First-principles data

| formula | symmetry | case | theory | remark | result | experimental value |
|---|---|---|---|---|---|---|
| RuO2 | P42/mnm | - | DFT (PBEsol) | doubtful: it includes the strain energy of another functional's geometry | enthalpy of formation -1.10 eV atom⁻¹ | formation enthalpy = -72.8 kcal/mol (298 K) |
| AlInGa2Sb2As2 | Pm | - | DFT (PBEsol) | - | enthalpy of formation -0.16 eV atom⁻¹ | - |
| zincblende GaN(110) slab | - | 11.3 Å slab | DFT-LDA | - | VBM depth below vacuum 5.99 eV | GaN (P63mc): ionisation energy = 7.5 eV (p-type; sum of electron affinity and band gap) |
| Sb4S3SeTe2 | - | Pb substituting for Sb (site 3 of 4) in a sheet, 1 in 16 | r2SCAN meta-GGA | doubtful | work function Φ 5.38 eV | - |
| MgZn2-type BaMg2(10-10) slab | - | 11.4 Å slab | SevenNet-0 (machine-learned potential) | - | E_surf 0.22 J/m² | - |
| BaSrZn2O2S2(010) slab | Amm2 | 3.9 Å slab | DFT (PBEsol) | - | calculated lowest direct band-gap energy E_dir 2.713 eV | - |
| ordered Ta0.8Nb0.2C | R-3m | - | DFT (PBEsol) | - | DOS within ~0.4 eV of EF 0.336 states/eV per atom | - |
| NbWS4 | Pm | - | PBE+D3(BJ) | - | lattice parameter a 5.610 Å; unit-cell edge length b 3.231 Å; cell length c 6.173 Å; ρ_calc 6.306 g/cc; average nearest-neighbor distance 2.417 Å; average bond length from S to its 3 closest atoms 2.432 Å | - |